Calculated properties

harmonic transition-state theory on optB88-vdW//rev-vdW-DF2 gives the reaction H2O* → OH* + H* on Mo(321) precovered with 2.4 (Cp) per nm² (1.67 nm² cell) (remark: the same calculation in rev-vdW-DF2 missed its lab check on clean surfaces' barriers; the layer rearranges into a lower form than its reference; the layer has a lower arrangement that the search missed) a log10 of the reverse rate constant in s⁻¹ at 300 °C, per site at unit coverages of -4.4.
harmonic transition-state theory on RPBE//rev-vdW-DF2 predicts that N2O* → NO* + N* on Rh(111) at a MeCp precoverage of 1.9 nm⁻² (periodic surface cell of 1.57 square nanometres) has a log10 of the reverse rate constant in s⁻¹ at 300 °C, per site at unit coverages of -5.7 and a log10 of the reactive uptake coefficient at 300 °C, excluding site blocking by the layer of -9.9.
harmonic transition-state theory on optB88-vdW//rev-vdW-DF2 gives the reaction Ru(C2H5)Cp(CO)2* → Ru(C2H4)Cp(CO)2* + H* on Ru(10-15) (remark: the same calculation in rev-vdW-DF2 missed its lab check on barriers; an adsorbate's ring lies on the surface, and has nearly left its metal) a log10 of the reverse rate constant in s⁻¹ at 300 °C, per site at unit coverages of -10.3.
harmonic transition-state theory on r2SCAN+rVV10//rev-vdW-DF2 gives the reaction ScCp3* + H* → ScCp2* + CpH* on Sc/Si-terminated ScSi(010) (axes c < a < b) (remark: the same calculation in rev-vdW-DF2 missed its lab check on barriers; the barrier may be far too high, as the path may not begin at the reactant's lowest pose; only an estimate, as no saddle converged) a log10 of the reverse rate constant in s⁻¹ at 300 °C, per site at unit coverages of 4.8.
harmonic transition-state theory on optB88-vdW//rev-vdW-DF2 gives the reaction Ni(tmeda)(CH3)Cl* → Ni(tmeda)Cl* + CH3* on Al-terminated Ni2Al3(10-11) (tmeda: tetramethylethylenediamine) (remark: the same calculation in rev-vdW-DF2 missed its lab check on barriers) a log10 of the reverse rate constant in s⁻¹ at 300 °C, per site at unit coverages of 2.4.
harmonic transition-state theory on optB88-vdW//rev-vdW-DF2 predicts that adsorbed SiH3SiH2SiH2 splitting into adsorbed SiH3SiH2 and SiH2 on tetragonal MoSi2(110) with Mo/Si termination (remark: the same calculation in rev-vdW-DF2 missed its lab check on barriers; an adsorbate has partly split) has a log10 of the reverse rate constant in s⁻¹ at 300 °C, per site at unit coverages of 8.1.
harmonic transition-state theory on rev-vdW-DF2 gives the reaction SiH3CH3* → CH3* + SiH3* on Co/Si-terminated CoSi(100) precovered with 3.2 Me-amd per nm² (1.56 nm² cell, Me-amd: N,N'-dimethylacetamidinate) (remark: this method missed its lab check on clean surfaces' barriers; the layer has a lower arrangement that the search missed) a log10 of the reverse rate constant in s⁻¹ at 300 °C, per site at unit coverages of 1.3 and a log10 of the reactive uptake coefficient at 300 °C, excluding site blocking by the layer of -11.2.
harmonic transition-state theory on optB88-vdW//rev-vdW-DF2 gives the reaction Ir(C2H4)(Cp)* → Ir(Cp)* + C2H4* on Ir(100) (remark: the same calculation in rev-vdW-DF2 missed its lab check on barriers; close to its periodic image, so may depend on the cell's size) a log10 of the reverse rate constant in s⁻¹ at 300 °C, per site at unit coverages of -0.6.
harmonic transition-state theory on rev-vdW-DF2 predicts that the reaction Co(Cp)* + O* → Co(cyclo[CCHCHCHCH])* + OH* on Co(0001) (remark: this method missed its lab check on barriers; an adsorbate's ring lies on the surface, and has nearly left its metal) has a log10 of the reverse rate constant in s⁻¹ at 300 °C, per site at unit coverages of 4.4.
harmonic transition-state theory on RPBE//rev-vdW-DF2 predicts that the reaction MoCl4* + SiH3* → MoCl3* + SiH3Cl* on Si-terminated Mo5Si3(110) (remark: the barrier may be far too high, as the path may not begin at the reactant's lowest pose; the path may not begin at the reactant's pose) has a log10 of the reverse rate constant in s⁻¹ at 300 °C, per site at unit coverages of -3.8.
harmonic transition-state theory on rev-vdW-DF2 predicts that Al(CH3)2Cl* → Al(CH3)2* + Cl* on Al/Ni-terminated NiAl(110) with 7.5 preadsorbed CH3 per nm² (periodic surface cell of 0.94 square nanometres) (remark: this method missed its lab check on clean surfaces' barriers; the layer rearranges into a higher form than its reference, and a lower one may exist; an adsorbed state may be short-lived; the layer has a lower arrangement that the search missed; the barrier may be far too high, as the path may not begin at the reactant's lowest pose) has a log10 of the reverse rate constant in s⁻¹ at 300 °C, per site at unit coverages of 4.3.
harmonic transition-state theory on rev-vdW-DF2 predicts that NiCl2* → NiCl* + Cl* on H-precovered Ni/Si-terminated NiSi(111) (2.6 H/nm²) (periodic surface cell of 1.16 square nanometres) (remark: this method missed its lab check on clean surfaces' barriers; the layer rearranges into a higher form than its reference, and a lower one may exist) has a log10 of the reverse rate constant in s⁻¹ at 300 °C, per site at unit coverages of 6.1 and a log10 of the reactive uptake coefficient at 300 °C, excluding site blocking by the layer of 0.0.
harmonic transition-state theory on rev-vdW-DF2 predicts that SiBr2N(CH3)2* decomposition to N(CH3)2* and SiBr2* over the Si-terminated (210) facet of HfSi (lattice parameters ordered b < c < a) (remark: this method missed its lab check on barriers; the barrier may be far too high, as the path may not begin at the reactant's lowest pose) has a log10 of the reverse rate constant in s⁻¹ at 300 °C, per site at unit coverages of 0.2.
harmonic transition-state theory on RPBE//rev-vdW-DF2 gives the reaction SiH2Cl2* → SiH2Cl* + Cl* on Si-terminated tetragonal WSi2(112) precovered with 12.9 O per nm² (1.24 nm² cell) (remark: the surface itself rearranges; the barrier may be too high, as the path starts above the reactants' lowest state; the layer rearranges into a higher form than its reference, and a lower one may exist; may include a further rebuilding of the surface) a log10 of the reverse rate constant in s⁻¹ at 300 °C, per site at unit coverages of -12.1.
harmonic transition-state theory on r2SCAN+rVV10//rev-vdW-DF2 predicts that the reaction Cu(P(CH3)3)(Cp)* → Cu(cyclo[CCHCHCHCH])(P(CH3)3)* + H* on Al/Cu-terminated θ-CuAl2(101) (remark: the same calculation in rev-vdW-DF2 missed its lab check on barriers) has a log10 of the reverse rate constant in s⁻¹ at 300 °C, per site at unit coverages of 1.1 and a log10 of the fraction of gas-phase collisions with the surface that lead to reaction at 300 °C of 0.0.
harmonic transition-state theory on r2SCAN+rVV10//rev-vdW-DF2 gives the reaction SiHCl3* → SiHCl2* + Cl* on Si-terminated NbSi2(10-12) precovered with 16.3 F per nm² (1.53 nm² cell) (remark: the same calculation in rev-vdW-DF2 missed its lab check on clean surfaces' barriers; the surface itself rearranges; the layer rearranges into a higher form than its reference, and a lower one may exist; an adsorbed state may be short-lived; the layer has a lower arrangement that the search missed; the barrier may be too high, as the path starts above the reactants' lowest state; may include a further rebuilding of the surface) a log10 of the reverse rate constant in s⁻¹ at 300 °C, per site at unit coverages of -11.5.
harmonic transition-state theory on rev-vdW-DF2 predicts that the dissociation of adsorbed SiH4 into adsorbed SiH3 and H on the I-covered, Si-terminated TaSi2(10-12) surface (6.5 I nm⁻²) (periodic surface cell of 1.53 square nanometres) (remark: this method missed its lab check on clean surfaces' barriers; the surface itself rearranges; the layer rearranges into a higher form than its reference, and a lower one may exist; an adsorbed state may be short-lived; the barrier may be far too high, as the path may not begin at the reactant's lowest pose; the search may have missed a lower arrangement of the layer; getting through the layer probably has a higher barrier) has a log10 of the reverse rate constant in s⁻¹ at 300 °C, per site at unit coverages of 10.1.
harmonic transition-state theory on r2SCAN+rVV10//rev-vdW-DF2 predicts that WF6* + H* -> WF5* + HF* on W (110) (remark: the same calculation in rev-vdW-DF2 missed its lab check on barriers; only an estimate, as no saddle converged; further bonds break past the saddle) has a log10 of the reverse rate constant in s⁻¹ at 300 °C, per site at unit coverages of 2.8.